[HISS] α-Al2O3 (R-3c), F on O's site next to a vacancy of O, net spin 0 μB at charge +3 and 1 μB at charge +2, in a metastable form at charge +2 (remark: the pair isn't bound at some charges; such values missed their lab check): emission width at 0 K (electron capture at charge +3) = 0.78 eV, emission width at 0 K (hole capture at charge +2) = 0.81 eV
[r²SCAN] cubic diamond (C), iridium at a substitutional site, spin magnetic moments of 1 and 0 μB in charge states 0 and -1, respectively (remark: such values missed their lab check): emission width at 0 K (electron capture at charge 0) = 0.17 eV, emission width at 0 K (hole capture at charge -1) = 0.17 eV
[HSE] MgO (Fm-3m), Co on Mg's site, net spin 0 μB at charge +1 and 1 μB at charge 0, in a metastable form at charge 0 (remark: the spin is unsure; a lower electronic state was found; such values missed their lab check): emission width at 0 K (electron capture at charge +1) = 0.85 eV, emission width at 0 K (hole capture at charge 0) = 0.75 eV
[HSE] diamond cubic Si (Fd-3m), complex formed by an interstitial nickel atom and indium at a substitutional site, spin magnetic moments of 0 and 1 μB in charge states +1 and 0, respectively (remark: such values missed their lab check): emission width at 0 K (electron capture at charge +1) = 0.12 eV
[DD-r2SCAN] w-AlN, complex formed by an interstitial hydrogen atom and beryllium on the aluminum site, spin magnetic moments of 1 and 0 μB in charge states -1 and -2, respectively (remark: one charge is never the lowest (negative U); the pair isn't bound at some charges; such values missed their lab check): emission width at 0 K (electron capture at charge -1) = 0.88 eV, emission width at 0 K (hole capture at charge -2) = 0.66 eV
[r²SCAN] HfZrO4 (Pc), Ta on Hf's site next to interstitial H, net spin 1 μB at charge -1 and 0 μB at charge -2, in a metastable form at charge -1 (remark: the host also self-traps holes; such values missed their lab check): emission width at 0 K (hole capture at charge -2) = 0.46 eV
[HSE] zinc blende GaAs (F-43m), interstitial carbon atom, total magnetic moment 1 μB for q = +1 and 2 μB for q = 0, metastable configuration at q = +1 (remark: the spin is unsure; such values missed their lab check): emission width at 0 K (electron capture at charge +1) = 0.14 eV
[DD-r2SCAN] cubic BAs (F-43m), interstitial H, net spin 1 μB at charge 0 and 0 μB at charge -1, in a metastable form at charge 0 (remark: such values missed their lab check): emission width at 0 K (electron capture at charge 0) = 0.29 eV, emission width at 0 K (hole capture at charge -1) = 0.13 eV
[HISS] monoclinic Ga2O3, molybdenum on the gallium site, 4-fold O-coordinated Ga site, mean distance 1.84 Å, total magnetic moment 0 μB for q = +3 and 1 μB for q = +2, metastable configuration for q = +2 (remark: the host also self-traps holes; such values missed their lab check): emission width at 0 K (hole capture at charge +2) = 0.55 eV
[HISS] wurtzite GaN (P6_3mc), complex formed by a nitrogen monovacancy and sulfur on the nitrogen site, spin magnetic moments of 0 and 1 μB in charge states +2 and +1, respectively (remark: the pair isn't bound at some charges; such values missed their lab check): emission width at 0 K (hole capture at charge +1) = 0.41 eV
[HSE] sinoite (Si2N2O), chromium on the silicon site, spin magnetic moments of 2 and 3 μB in charge states 0 and -1, respectively (remark: such values missed their lab check): emission width at 0 K (electron capture at charge 0) = 0.62 eV, emission width at 0 K (hole capture at charge -1) = 0.62 eV
[HISS] rutile GeO2, technetium on the germanium site, spin magnetic moments of 1 and 2 μB in charge states +2 and +1, respectively (remark: such values missed their lab check): emission width at 0 K (electron capture at charge +2) = 0.58 eV
[r²SCAN] hexagonal La2O3, tin on the lanthanum site, total magnetic moment 0 μB for q = -1 and 1 μB for q = -2, metastable configuration at q = -1 (remark: one charge is never the lowest (negative U); one charge would lose its carrier to a band; the host also self-traps holes; such values missed their lab check): emission width at 0 K (hole capture at charge -2) = 0.39 eV
[r²SCAN] monoclinic HfO2, complex formed by an interstitial lithium atom and titanium on the hafnium site, spin magnetic moments of 0 and 1 μB in charge states +1 and 0, respectively (remark: such values missed their lab check): emission width at 0 K (electron capture at charge +1) = 0.53 eV
[DD-r2SCAN] HfSiO4 (I4_1/amd), nickel on the hafnium site, spin magnetic moments of 3 and 2 μB in charge states +1 and 0, respectively (remark: such values missed their lab check): emission width at 0 K (electron capture at charge +1) = 0.57 eV
[DD-r2SCAN] diamond-cubic Ge (Fd-3m), complex formed by a monovacancy and silicon at a substitutional site, spin magnetic moments of 1 and 2 μB in charge states -1 and -2, respectively (remark: the spin is unsure; the pair isn't bound at some charges; such values missed their lab check): emission width at 0 K (electron capture at charge -1) = 0.06 eV, emission width at 0 K (hole capture at charge -2) = 0.03 eV